Relaxed structures from a DFT study of one Cr atom on free-standing monolayer 1H-MoS2 with one S vacancy in the upper face, at 2% biaxial tension

They can include metastable forms and reference structures, such as a clean host or a free molecule. Learned potentials proposed many of the starting structures, and made any amorphous part.

A slab (CrMo27S53, net moment 2 μB), relaxed in r2SCAN+rVV10:
81
Lattice="14.5613 8.407 0 -14.5613 8.407 0 0 0 17" pbc="T T F"
S 0 0.001 6.728
S -1.622 2.862 6.723
S 11.295 8.4 6.745
S -1.646 13.988 6.74
S 1.671 13.978 6.72
S -4.857 2.805 6.803
S 1.63 2.789 6.777
S 4.85 2.801 6.829
S -9.686 5.602 6.798
S -6.467 5.611 6.815
S -3.241 5.626 6.803
S 0.007 5.625 6.797
S 3.24 5.595 6.823
S 6.469 5.6 6.829
S 9.696 5.6 6.807
S -11.333 8.426 6.778
S -8.097 8.417 6.824
S -4.859 8.419 6.825
S -1.621 8.418 6.813
S 1.626 8.409 6.814
S 4.862 8.398 6.825
S 8.091 8.408 6.817
S -6.478 11.211 6.829
S -3.237 11.21 6.816
S 0 11.206 6.8
S 3.252 11.195 6.802
S 6.48 11.203 6.814
Mo -1.62 0.981 8.202
Mo 0.035 14.915 8.194
Mo 1.57 0.911 8.293
Mo -6.466 3.739 8.348
Mo -3.228 3.744 8.321
Mo -0.002 3.728 8.303
Mo -11.334 6.542 8.303
Mo -8.089 6.542 8.35
Mo -1.617 6.545 8.341
Mo 1.62 6.539 8.349
Mo 11.343 6.55 8.305
Mo 0.004 9.346 8.346
Mo 9.724 9.345 8.336
Mo 1.628 12.147 8.319
Mo 4.859 12.143 8.341
Mo -1.608 12.156 8.334
Mo 3.223 3.72 8.355
Mo 6.467 3.735 8.368
Mo -4.852 6.545 8.354
Mo 4.853 6.532 8.365
Mo 8.095 6.541 8.355
Mo -9.73 9.34 8.356
Mo -6.479 9.345 8.365
Mo 3.242 9.341 8.353
Mo 6.48 9.34 8.359
Mo -3.234 9.35 8.358
Mo -4.85 12.148 8.355
S -1.583 2.76 9.826
S 11.44 8.421 9.833
S -1.551 14.104 9.83
S 1.595 14.065 9.822
S 1.556 2.74 9.853
S -4.835 2.805 9.87
S 4.838 2.794 9.898
S -9.725 5.614 9.864
S -6.47 5.606 9.887
S -3.226 5.598 9.877
S -0.001 5.587 9.864
S 3.223 5.592 9.893
S 6.477 5.607 9.9
S 9.737 5.623 9.871
S -11.414 8.388 9.852
S -8.108 8.404 9.893
S -4.852 8.411 9.895
S -1.612 8.409 9.885
S 1.619 8.409 9.886
S 4.857 8.408 9.895
S 8.115 8.412 9.887
S -6.468 11.214 9.9
S -3.22 11.229 9.886
S 0.011 11.226 9.867
S 3.234 11.222 9.876
S 6.476 11.215 9.886
Cr -0.347 16.593 10.28

A slab (CrMo27S53, net moment 2 μB), relaxed in r2SCAN+rVV10:
81
Lattice="14.5613 8.407 0 -14.5613 8.407 0 0 0 17" pbc="T T F"
Cr 12.939 7.471 6.244
S 0.047 0.027 7.595
S 1.647 2.817 7.617
S -1.634 2.854 7.582
S 9.682 5.59 7.639
S -11.298 8.425 7.617
S 11.255 8.445 7.563
S -1.621 13.932 7.563
S 1.655 13.973 7.582
S -4.876 2.829 7.659
S 4.86 2.806 7.675
S -9.692 5.602 7.658
S -6.473 5.613 7.676
S -3.243 5.619 7.667
S 0.005 5.62 7.658
S 3.241 5.608 7.675
S 6.461 5.602 7.676
S -8.084 8.411 7.675
S -4.86 8.403 7.682
S -1.62 8.402 7.675
S 1.624 8.402 7.676
S 4.847 8.404 7.682
S 8.056 8.413 7.66
S -6.479 11.202 7.676
S -3.248 11.178 7.66
S 0.012 11.178 7.659
S 3.244 11.196 7.667
S 6.466 11.211 7.675
Mo 1.621 0.937 9.116
Mo -1.611 0.993 9.056
Mo 11.331 6.543 9.125
Mo 0.054 14.923 9.056
Mo -6.478 3.745 9.208
Mo -3.23 3.739 9.182
Mo 0.002 3.721 9.157
Mo 3.233 3.732 9.2
Mo 6.471 3.736 9.214
Mo -11.338 6.549 9.157
Mo -8.092 6.543 9.209
Mo -4.855 6.537 9.217
Mo -1.618 6.534 9.204
Mo 1.62 6.535 9.209
Mo 4.851 6.537 9.219
Mo 8.089 6.542 9.194
Mo -9.713 9.341 9.2
Mo -6.475 9.34 9.219
Mo -3.238 9.334 9.213
Mo 0.004 9.332 9.208
Mo 3.234 9.341 9.217
Mo 6.464 9.343 9.213
Mo 9.686 9.358 9.174
Mo -4.852 12.142 9.194
Mo -1.614 12.117 9.174
Mo 1.622 12.148 9.182
Mo 4.849 12.146 9.204
S 11.402 8.421 10.631
S -1.567 14.071 10.631
S -1.576 2.743 10.685
S 1.575 2.74 10.699
S -4.845 2.799 10.726
S 4.844 2.797 10.744
S -9.735 5.621 10.723
S -3.228 5.587 10.741
S 0 5.573 10.723
S 3.228 5.591 10.75
S 6.482 5.608 10.747
S 9.745 5.626 10.701
S -11.401 8.401 10.699
S -8.105 8.407 10.75
S -1.615 8.399 10.747
S 8.103 8.411 10.735
S -6.464 11.217 10.747
S -3.226 11.219 10.735
S 0.001 11.219 10.726
S 3.224 11.225 10.741
S 6.466 11.216 10.747
S 1.587 14.078 10.685
S -6.478 5.606 10.751
S -4.855 8.405 10.756
S 1.616 8.401 10.751
S 4.851 8.408 10.756

A slab (CrMo27S53, net moment 2 μB), relaxed in r2SCAN+rVV10:
81
Lattice="14.5613 8.407 0 -14.5613 8.407 0 0 0 17" pbc="T T F"
Cr 1.639 0.95 6.226
S -1.647 2.8 7.635
S 1.618 2.908 7.577
S -11.255 8.354 7.587
S 11.314 8.421 7.639
S -1.639 13.97 7.615
S 1.627 13.973 7.622
S -0.036 16.779 7.614
S 4.866 2.812 7.662
S -6.47 5.597 7.699
S -3.247 5.607 7.691
S -0.019 5.639 7.671
S 3.246 5.639 7.675
S 6.475 5.614 7.685
S 9.701 5.602 7.675
S -8.07 8.399 7.68
S -4.855 8.401 7.699
S -1.629 8.414 7.692
S 1.617 8.415 7.69
S 4.861 8.415 7.698
S 8.092 8.41 7.692
S -6.468 11.205 7.685
S -3.246 11.197 7.684
S -0.007 11.196 7.681
S 3.242 11.196 7.686
S 6.48 11.201 7.7
S 9.701 11.208 7.694
S 4.87 13.982 7.677
Mo 1.61 0.985 9.07
Mo 12.96 9.328 9.139
Mo -0.032 14.912 9.099
Mo -3.233 3.727 9.214
Mo -0.023 3.737 9.168
Mo 6.471 3.739 9.21
Mo 3.24 3.752 9.183
Mo -8.096 6.534 9.222
Mo -4.856 6.534 9.236
Mo -1.627 6.544 9.223
Mo 1.615 6.542 9.215
Mo 4.857 6.545 9.226
Mo 8.095 6.54 9.221
Mo -9.708 9.346 9.184
Mo -6.475 9.339 9.227
Mo -3.242 9.343 9.233
Mo -0.006 9.342 9.225
Mo 3.236 9.341 9.232
Mo 6.481 9.339 9.238
Mo 9.722 9.338 9.22
Mo -4.853 12.144 9.218
Mo -1.627 12.146 9.206
Mo 1.611 12.141 9.202
Mo 4.856 12.134 9.227
Mo 8.092 12.138 9.237
Mo 3.218 14.919 9.176
Mo -3.216 14.954 9.181
S -1.573 2.741 10.713
S 1.576 2.762 10.675
S 4.836 2.797 10.729
S -0.007 5.586 10.736
S 3.23 5.594 10.748
S -11.419 8.417 10.655
S -8.117 8.412 10.75
S 11.411 8.397 10.722
S -0.006 11.222 10.748
S -4.829 14.024 10.739
S 4.827 14.016 10.745
S -1.593 14.066 10.715
S 1.565 14.062 10.699
S -4.838 2.793 10.763
S -6.481 5.604 10.77
S -3.23 5.59 10.764
S 6.476 5.6 10.757
S -4.861 8.407 10.771
S -1.622 8.408 10.767
S 1.612 8.403 10.762
S 4.855 8.406 10.77
S 8.112 8.4 10.766
S -6.477 11.215 10.756
S -3.235 11.223 10.76
S 3.223 11.219 10.76
S 6.472 11.207 10.774

A slab (CrMo27S53, net moment 4 μB), relaxed in r2SCAN+rVV10:
81
Lattice="14.5613 8.407 0 -14.5613 8.407 0 0 0 17" pbc="T T F"
Cr -0.008 1.847 6.244
S -1.688 2.869 7.544
S 1.684 2.817 7.572
S 0.002 5.639 7.63
S -11.311 8.408 7.601
S 11.286 8.385 7.592
S -1.64 13.97 7.609
S 1.644 13.955 7.589
S -0.018 16.742 7.59
S -6.48 5.614 7.67
S -3.262 5.641 7.653
S 3.258 5.621 7.662
S 6.477 5.604 7.68
S -8.092 8.413 7.671
S -4.867 8.42 7.68
S -1.626 8.42 7.666
S 1.626 8.413 7.666
S 4.863 8.406 7.679
S 8.083 8.403 7.666
S -9.682 11.213 7.668
S -6.472 11.209 7.682
S -3.245 11.201 7.67
S 0.001 11.197 7.661
S 3.248 11.192 7.663
S 6.469 11.204 7.671
S 9.677 11.218 7.652
S -4.863 14.001 7.664
S 4.865 14.002 7.653
Mo -1.632 0.972 9.044
Mo -0.002 3.733 9.116
Mo -12.961 9.309 9.088
Mo 0.039 14.893 9.077
Mo -6.479 3.741 9.202
Mo 3.253 3.741 9.183
Mo -3.257 3.758 9.168
Mo -8.099 6.543 9.202
Mo -4.864 6.55 9.208
Mo -1.623 6.542 9.185
Mo 1.622 6.538 9.189
Mo 4.859 6.54 9.214
Mo 8.097 6.54 9.208
Mo -9.728 9.34 9.191
Mo -6.484 9.345 9.219
Mo -3.241 9.344 9.213
Mo 0.002 9.338 9.202
Mo 3.241 9.338 9.211
Mo 6.478 9.341 9.213
Mo 9.717 9.343 9.177
Mo -8.086 12.143 9.217
Mo -4.852 12.144 9.212
Mo -1.617 12.141 9.188
Mo 1.628 12.138 9.184
Mo 4.852 12.141 9.201
Mo -3.221 14.947 9.166
Mo 3.218 14.949 9.152
S 1.567 2.736 10.646
S -1.585 2.765 10.644
S -4.841 2.803 10.72
S 4.838 2.797 10.738
S -6.482 5.608 10.743
S -3.236 5.6 10.728
S -0.001 5.568 10.692
S 3.228 5.592 10.736
S -11.428 8.397 10.685
S -8.121 8.407 10.743
S -1.615 8.399 10.737
S 1.617 8.397 10.739
S 8.118 8.413 10.738
S 11.421 8.427 10.661
S -3.226 11.22 10.745
S 0.005 11.217 10.728
S 3.233 11.215 10.74
S 6.471 11.215 10.744
S -4.826 14.026 10.73
S 4.824 14.025 10.718
S -1.564 14.064 10.68
S 1.599 14.057 10.693
S 6.48 5.608 10.752
S -4.861 8.412 10.753
S 4.86 8.407 10.752
S -6.471 11.213 10.756

A slab (CrMo27S53, net moment 2 μB), relaxed in r2SCAN+rVV10:
81
Lattice="14.5613 8.407 0 -14.5613 8.407 0 0 0 17" pbc="T T F"
S 1.625 3.087 6.803
S -1.86 13.862 6.802
S -4.826 2.785 7.044
S -1.618 2.77 6.998
S 4.867 2.814 6.978
S -9.571 5.525 6.977
S -6.433 5.573 7.043
S -3.228 5.577 7.021
S 6.458 5.62 6.991
S 9.624 5.576 6.97
S -0.018 5.689 6.973
S 3.267 5.716 6.965
S -11.324 8.376 7.043
S -8.096 8.387 7.023
S -4.881 8.358 7.012
S -1.638 8.409 6.992
S 8.116 8.413 7.02
S 11.351 8.422 6.996
S 1.632 8.451 6.994
S 4.881 8.454 7.013
S -3.316 11.125 6.965
S -6.503 11.174 6.992
S -0.003 11.191 6.979
S 3.248 11.224 7.024
S 6.518 11.19 7.043
S 1.644 14.024 7.045
S -14.534 8.391 7.072
Mo 1.706 1.375 8.388
Mo -0.34 14.653 8.387
Mo 6.46 3.743 8.523
Mo 0.016 3.81 8.478
Mo 3.263 3.85 8.479
Mo 8.067 6.53 8.535
Mo -1.622 6.561 8.537
Mo 1.625 6.588 8.517
Mo 4.866 6.587 8.534
Mo -3.272 9.305 8.534
Mo -0.013 9.347 8.525
Mo 12.993 9.308 8.533
Mo -9.701 9.362 8.536
Mo -4.894 12.11 8.515
Mo -1.702 12.062 8.479
Mo 1.602 12.127 8.538
Mo -3.294 14.893 8.476
Mo -6.433 3.713 8.586
Mo -3.198 3.714 8.567
Mo -11.045 6.376 8.592
Mo -8.045 6.51 8.582
Mo -4.831 6.511 8.569
Cr -13.064 7.545 8.619
Mo -6.486 9.315 8.551
Mo 6.506 9.333 8.568
Mo 9.744 9.318 8.566
Mo 3.25 9.365 8.552
Mo 4.9 12.117 8.582
S 4.836 2.839 10.049
S 0.003 5.645 10.049
S -11.453 8.462 10.038
S -4.889 13.986 10.047
S 1.504 14.097 10.039
S -4.804 2.772 10.112
S -1.523 2.753 10.054
S 1.631 2.975 10.065
S -6.421 5.586 10.12
S -3.197 5.589 10.098
S 6.458 5.607 10.071
S 3.248 5.67 10.056
S 11.413 8.345 10.055
S -8.112 8.417 10.094
S -4.866 8.385 10.094
S -1.628 8.417 10.073
S 1.612 8.43 10.069
S 4.866 8.427 10.094
S 8.121 8.379 10.097
S -6.495 11.202 10.067
S -3.287 11.166 10.055
S -0.042 11.206 10.05
S 3.216 11.222 10.095
S 6.513 11.173 10.12
S -1.762 13.914 10.062
S -9.571 5.525 10.198

A slab (CrMo27S53), relaxed in r2SCAN+rVV10:
81
Lattice="14.5613 8.407 0 -14.5613 8.407 0 0 0 17" pbc="T T F"
S 13.875 8.801 6.286
Cr -13.726 7.925 7.376
S -1.616 2.893 7.483
S 11.248 8.359 7.483
S -4.862 2.806 7.573
S 1.681 2.803 7.61
S 4.867 2.815 7.646
S -9.73 5.616 7.622
S -6.478 5.608 7.615
S -3.235 5.621 7.593
S 0.024 5.637 7.591
S 3.256 5.607 7.634
S 6.471 5.596 7.626
S -11.363 8.44 7.57
S -8.087 8.412 7.627
S -4.85 8.401 7.628
S -1.611 8.411 7.626
S 1.629 8.41 7.631
S 4.861 8.405 7.628
S 8.076 8.397 7.593
S -6.469 11.197 7.63
S -3.229 11.189 7.634
S -0.005 11.191 7.646
S 3.232 11.203 7.627
S 6.465 11.212 7.615
S -4.871 13.973 7.591
S -1.587 13.955 7.61
S 1.569 14.025 7.571
Mo -1.53 0.883 8.787
Mo -6.464 3.731 9.138
Mo -3.217 3.721 9.088
Mo 0.026 3.731 9.077
Mo -1.611 6.531 9.141
Mo 8.099 6.535 9.14
Mo -11.365 6.56 9.143
Mo 9.73 9.331 9.088
Mo -3.218 14.925 9.076
Mo 1.705 1.003 9.194
Mo 3.252 3.754 9.187
Mo -8.098 6.541 9.155
Mo -4.849 6.525 9.152
Mo 1.632 6.541 9.16
Mo 4.867 6.543 9.17
Mo -9.697 9.346 9.168
Mo -6.466 9.332 9.167
Mo -3.234 9.326 9.17
Mo 0.007 9.329 9.174
Mo 3.246 9.34 9.168
Mo 6.485 9.343 9.152
Mo -8.077 12.142 9.173
Mo -4.85 12.129 9.159
Mo -1.626 12.119 9.187
Mo 1.619 12.13 9.169
Mo 4.847 12.148 9.155
Mo -0.016 14.834 9.194
S -1.543 2.626 10.496
S 11.515 8.429 10.496
S -4.811 2.777 10.643
S 1.564 2.841 10.714
S -9.734 5.619 10.68
S -6.471 5.591 10.684
S -3.215 5.557 10.665
S -0.003 5.569 10.658
S 3.246 5.623 10.713
S 6.496 5.613 10.699
S 9.737 5.624 10.658
S -11.336 8.411 10.708
S -8.087 8.402 10.701
S -4.85 8.382 10.702
S -1.614 8.38 10.699
S 1.629 8.398 10.706
S 4.877 8.414 10.702
S 8.141 8.411 10.665
S -9.693 11.209 10.714
S -6.459 11.203 10.706
S -3.248 11.19 10.713
S 0.007 11.196 10.714
S 3.242 11.207 10.702
S 6.484 11.214 10.684
S -1.678 14.037 10.713
S 1.609 14.018 10.708

A slab (CrMo27S53, net moment 2 μB), relaxed in r2SCAN+rVV10:
81
Lattice="14.5613 8.407 0 -14.5613 8.407 0 0 0 17" pbc="T T F"
S -0.001 0.006 6.728
S -1.627 2.841 6.741
S 1.624 2.841 6.741
S -11.273 8.386 6.72
S 11.27 8.386 6.721
S -4.858 2.81 6.799
S 4.856 2.81 6.799
S -6.462 5.607 6.811
S -3.236 5.61 6.814
S -0.001 5.623 6.805
S 3.234 5.61 6.814
S 6.46 5.607 6.811
S -8.07 8.407 6.8
S -4.843 8.411 6.822
S -1.616 8.418 6.826
S 1.613 8.418 6.826
S 4.841 8.412 6.822
S 8.068 8.407 6.8
S -6.47 11.208 6.812
S -3.226 11.216 6.82
S -0.001 11.219 6.825
S 3.224 11.217 6.82
S 6.468 11.208 6.812
S -4.868 14.002 6.795
S -1.601 14.014 6.774
S 1.599 14.014 6.774
S 4.866 14.002 6.795
Mo -12.901 9.329 8.198
Mo 12.899 9.329 8.198
Mo -6.472 3.737 8.344
Mo -3.231 3.728 8.333
Mo -0.001 3.722 8.304
Mo 3.229 3.728 8.333
Mo 6.469 3.737 8.344
Mo -8.087 6.541 8.338
Mo 8.084 6.541 8.338
Mo -11.333 6.551 8.301
Mo 11.331 6.551 8.301
Mo -9.706 9.337 8.318
Mo 9.704 9.337 8.318
Mo -4.853 12.148 8.346
Mo 4.851 12.148 8.346
Mo -0.001 15.002 8.29
Mo -4.849 6.539 8.355
Mo -1.618 6.54 8.352
Mo 1.615 6.54 8.352
Mo 4.847 6.539 8.355
Mo -6.469 9.342 8.351
Mo 6.467 9.342 8.351
Mo -3.231 9.351 8.362
Mo -0.001 9.352 8.365
Mo 3.229 9.351 8.362
Mo -1.61 12.169 8.352
Mo 1.608 12.169 8.352
S -1.574 2.705 9.83
S 1.572 2.705 9.83
S -11.382 8.405 9.823
S 11.38 8.405 9.823
S -9.724 5.621 9.861
S -6.475 5.604 9.883
S -3.228 5.587 9.884
S -0.001 5.577 9.869
S 3.226 5.587 9.884
S 6.473 5.604 9.883
S 9.722 5.621 9.861
S -8.102 8.408 9.874
S -4.853 8.41 9.892
S -1.618 8.408 9.897
S 1.615 8.408 9.897
S 4.85 8.41 9.892
S 8.099 8.408 9.874
S -9.716 11.198 9.866
S -6.473 11.214 9.884
S -3.231 11.233 9.89
S -0.001 11.233 9.895
S 3.229 11.233 9.89
S 6.471 11.214 9.884
S 9.714 11.198 9.866
S -1.594 14.101 9.85
S 1.592 14.102 9.85
Cr 0 0.404 10.28

A slab (CrMo27S53, net moment 2 μB), relaxed in r2SCAN+rVV10:
81
Lattice="14.5613 8.407 0 -14.5613 8.407 0 0 0 17" pbc="T T F"
Cr -12.947 7.473 6.245
S -0.056 0.032 7.592
S -1.656 2.821 7.616
S 1.625 2.861 7.579
S -9.691 5.594 7.637
S -11.262 8.449 7.56
S 11.29 8.429 7.616
S 1.611 13.935 7.561
S -1.665 13.975 7.579
S -4.868 2.81 7.675
S 4.867 2.834 7.657
S -6.47 5.606 7.675
S -3.25 5.611 7.675
S -0.014 5.624 7.657
S 3.234 5.624 7.665
S 6.464 5.618 7.675
S 9.682 5.606 7.657
S -8.064 8.416 7.659
S -4.855 8.408 7.682
S -1.633 8.406 7.675
S 1.611 8.406 7.674
S 4.851 8.407 7.682
S 8.076 8.415 7.674
S -6.475 11.215 7.673
S -3.254 11.2 7.665
S -0.021 11.181 7.658
S 3.239 11.182 7.659
S 6.471 11.206 7.675
Mo 1.603 0.998 9.052
Mo -11.34 6.547 9.122
Mo 12.932 9.346 9.115
Mo -0.066 14.926 9.053
Mo -6.48 3.74 9.214
Mo -3.241 3.735 9.2
Mo -0.011 3.725 9.156
Mo 3.222 3.743 9.179
Mo 6.469 3.749 9.206
Mo -8.098 6.546 9.193
Mo -4.86 6.54 9.218
Mo -1.629 6.539 9.208
Mo 1.609 6.538 9.203
Mo 4.846 6.542 9.216
Mo 8.083 6.547 9.208
Mo 11.329 6.552 9.155
Mo -6.473 9.347 9.212
Mo -3.243 9.345 9.216
Mo -0.013 9.336 9.207
Mo 3.229 9.339 9.212
Mo 6.466 9.344 9.218
Mo 9.705 9.345 9.2
Mo -9.695 9.363 9.172
Mo 1.604 12.12 9.172
Mo 4.843 12.146 9.193
Mo -4.858 12.15 9.203
Mo -1.632 12.151 9.18
S -11.411 8.426 10.627
S 1.557 14.076 10.628
S -1.583 2.744 10.698
S 1.568 2.747 10.682
S -4.852 2.801 10.744
S 4.836 2.803 10.724
S -9.754 5.631 10.7
S -6.491 5.612 10.747
S -3.237 5.595 10.749
S -0.009 5.577 10.722
S 3.219 5.591 10.74
S 6.469 5.61 10.75
S 9.726 5.625 10.722
S -8.112 8.416 10.733
S 1.606 8.403 10.746
S 8.097 8.411 10.749
S 11.393 8.404 10.698
S -6.475 11.22 10.745
S -3.233 11.229 10.74
S -0.01 11.223 10.725
S 3.216 11.223 10.734
S 6.455 11.221 10.747
S -1.597 14.082 10.683
S -4.861 8.412 10.755
S -1.625 8.405 10.751
S 4.846 8.409 10.755

A slab (CrMo27S53), relaxed in r2SCAN+rVV10:
81
Lattice="14.5613 8.407 0 -14.5613 8.407 0 0 0 17" pbc="T T F"
Cr -12.966 7.495 6.243
S -11.242 8.437 7.544
S -0.063 0.054 7.59
S -1.652 2.845 7.61
S 1.61 2.85 7.592
S 11.255 8.416 7.589
S -1.632 14.002 7.602
S 1.588 13.95 7.573
S 4.873 13.995 7.631
S 4.867 2.828 7.652
S -6.466 5.608 7.666
S -3.247 5.62 7.67
S -0.014 5.621 7.664
S 3.227 5.615 7.666
S 6.459 5.612 7.671
S 9.685 5.603 7.653
S -8.054 8.415 7.654
S -4.845 8.415 7.68
S -1.627 8.411 7.682
S 1.606 8.405 7.68
S 4.839 8.403 7.679
S 8.059 8.409 7.663
S -6.469 11.215 7.67
S -3.238 11.212 7.672
S -0.018 11.189 7.669
S 3.23 11.185 7.663
S 6.464 11.202 7.666
S 9.687 11.218 7.661
Mo -12.913 9.337 9.044
Mo -11.336 6.545 9.117
Mo 12.869 9.337 9.077
Mo -0.028 14.981 9.09
Mo -3.248 3.74 9.188
Mo -0.016 3.726 9.166
Mo 3.223 3.73 9.177
Mo 6.47 3.744 9.202
Mo -8.093 6.545 9.185
Mo -4.858 6.544 9.213
Mo -1.628 6.541 9.212
Mo 1.606 6.535 9.209
Mo 4.841 6.536 9.213
Mo 8.079 6.545 9.201
Mo 11.328 6.556 9.152
Mo -6.466 9.348 9.209
Mo -0.011 9.341 9.217
Mo 3.225 9.339 9.215
Mo 6.457 9.341 9.211
Mo 9.689 9.339 9.185
Mo -9.687 9.352 9.168
Mo -3.236 9.353 9.219
Mo 1.604 12.129 9.184
Mo 4.842 12.143 9.189
Mo 8.077 12.146 9.202
Mo -4.855 12.153 9.203
Mo -1.617 12.165 9.192
S -11.383 8.399 10.645
S 1.578 14.092 10.647
S -1.608 2.733 10.68
S 1.578 2.712 10.661
S 4.839 2.795 10.72
S -9.747 5.627 10.693
S -6.489 5.61 10.738
S -3.241 5.594 10.745
S -0.011 5.576 10.731
S 3.218 5.58 10.739
S 6.468 5.606 10.745
S 9.725 5.627 10.718
S -8.102 8.412 10.728
S 8.087 8.41 10.74
S 11.365 8.404 10.693
S -6.473 11.22 10.743
S -3.229 11.239 10.744
S -0.006 11.229 10.739
S 3.22 11.225 10.737
S 6.454 11.218 10.739
S 9.702 11.205 10.728
S -1.585 14.109 10.686
S -4.855 8.414 10.753
S -1.624 8.407 10.757
S 1.608 8.401 10.753
S 4.842 8.404 10.752
